Simulation summary

Within Boltzmann equation in r2SCAN, MgHg4Te5 [I-4m2] (temperature: 100) (remark: without scattering by electrons) is found to have an orientation-averaged phonon thermal conductivity at 100 K from r²SCAN Boltzmann transport calculations of 2.80 W m-1 K-1, a 100 K lattice thermal conductivity (LTC) in the lowest-κ direction from r2SCAN Boltzmann transport calculations of 2.05 W m-1 K-1 and a κph anisotropy ratio (max/min, 100 K, r2SCAN-BTE) of 1.54.